Computed values

Fe4HfGe2 (100) in P4_2/mnm, 10.4 Å thin film | r2SCAN meta-GGA | electronic DOS in a window of about ±0.2 eV centered on the Fermi energy 0.470 states/eV per atom | spin polarization near E_F -3.08 % | largest local magnetic moment (spin contribution) 3.139 Bohr magnetons
Al3AuRu2 (110) in P4/mmm, 6.5 Å thin film | r2SCAN+SOC (remark: doubtful) | electronic DOS in a window of about ±0.2 eV centered on the Fermi energy 0.467 states/eV per atom
PdTe5 in P2/m | r2SCAN meta-GGA | electronic DOS in a window of about ±0.2 eV centered on the Fermi energy 0.382 states/eV per atom
MoWLa2C3 (010) in Cm, 8.5 Å thin film | rev-vdW-DF2 | electronic DOS in a window of about ±0.2 eV centered on the Fermi energy 0.492 states/eV per atom
SnTa2HfSe8 in P2/m, 2D sheet, 2 layers thick | r2SCAN+D3(BJ) | electronic DOS in a window of about ±0.2 eV centered on the Fermi energy 0.212 states/eV per atom
AlPtCa, (10-10) thin film, ~12 Å thick, indexed on the ordered crystal's axes | r2SCAN meta-GGA (remark: doubtful) | electronic DOS in a window of about ±0.2 eV centered on the Fermi energy 0.447 states/eV per atom
HfTiSi in P-62m, (10-10) surface, 6.0 Å film | HSE06 hybrid DFT | electronic DOS in a window of about ±0.2 eV centered on the Fermi energy 0.864 states/eV per atom
PoSe3 (001) in Im-3m, 11.7 Å thin film | SCAN+rVV10 (remark: doubtful) | electronic DOS in a window of about ±0.2 eV centered on the Fermi energy 0.502 states/eV per atom
WP4 in C2/c | r2SCAN+SOC | electronic DOS in a window of about ±0.2 eV centered on the Fermi energy 0.087 states/eV per atom
Zr2HfCN2 (110) in I4/mmm, 4.6 Å thin film | MS-B86bl | electronic DOS in a window of about ±0.2 eV centered on the Fermi energy 0.419 states/eV per atom
Ga2ZnIr3 (110) in P4/mmm, 8.5 Å thin film | HSE06 hybrid DFT | electronic DOS in a window of about ±0.2 eV centered on the Fermi energy 0.360 states/eV per atom
SnNbTa (110) in I4mm, 12.4 Å thin film | r2SCAN meta-GGA | electronic DOS in a window of about ±0.2 eV centered on the Fermi energy 0.972 states/eV per atom
MoW2Nb2 (010) in Fmm2, 6.8 Å thin film | r2SCAN+rVV10 | electronic DOS in a window of about ±0.2 eV centered on the Fermi energy 0.949 states/eV per atom
Ga3FeNb2 (10-10) in P6_3/mmc, 4.4 Å thin film | HSE06 hybrid DFT | electronic DOS in a window of about ±0.2 eV centered on the Fermi energy 0.394 states/eV per atom | spin polarization near E_F 42.26 % | largest local magnetic moment (spin contribution) 2.681 Bohr magnetons
NiCuO2, (100) thin film, thickness ≈ 7 Å, indices referred to the ordered cell, Li substituted for the outermost Cu | DFT (PBEsol) | electronic DOS in a window of about ±0.2 eV centered on the Fermi energy 0.502 states/eV per atom | spin polarization near E_F -62.46 % | largest local magnetic moment (spin contribution) 0.293 Bohr magnetons
Sn2Mg2Sr (100) in P4/nmm, 4.7 Å thin film | MS-PBEl (remark: doubtful) | electronic DOS in a window of about ±0.2 eV centered on the Fermi energy 0.297 states/eV per atom
TaGeSb in P4/nmm, (100) surface, 11.1 Å film | HISS+SOC | electronic DOS in a window of about ±0.2 eV centered on the Fermi energy 0.367 states/eV per atom
Pt4Co3Fe2 in C2/m | r2SCAN meta-GGA | electronic DOS in a window of about ±0.2 eV centered on the Fermi energy 0.521 states/eV per atom | spin polarization near E_F -53.52 % | largest local magnetic moment (spin contribution) 3.327 Bohr magnetons
Y5GaAl4 in P4/mmm, (110) surface, 5.0 Å film | r2SCAN+SOC | electronic DOS in a window of about ±0.2 eV centered on the Fermi energy 0.733 states/eV per atom
Mo2Nb6Hf, (001) thin film, thickness ≈ 9 Å, indices referred to the ordered cell, Ti substituted for the outermost Nb | r2SCAN meta-GGA | electronic DOS in a window of about ±0.2 eV centered on the Fermi energy 0.968 states/eV per atom
SrLaCu2As2 in P-3m1, (11-20) surface, 8.3 Å film | r2SCAN+SOC (remark: doubtful: the average over energy may be far from the value at the Fermi level itself, and can even change the other way) | electronic DOS in a window of about ±0.2 eV centered on the Fermi energy 0.307 states/eV per atom
ThAsS (100) in P4/nmm, 6.0 Å thin film | r2SCAN meta-GGA | electronic DOS in a window of about ±0.2 eV centered on the Fermi energy 0.355 states/eV per atom
GaZr2N in R3m | HISS | electronic DOS in a window of about ±0.2 eV centered on the Fermi energy 0.297 states/eV per atom | avg. Fermi velocity v_F 6.046 10⁵ m/s
RhLa2As2 (11-20) in P6_3/mmc, 8.5 Å thin film | DFT (PBEsol) | electronic DOS in a window of about ±0.2 eV centered on the Fermi energy 0.730 states/eV per atom